Computed values

Task: estimate the r2SCAN result for the (101) surface of Hf4NbGe4 in Pnma.
Answer: E_surf 1.72 J/m²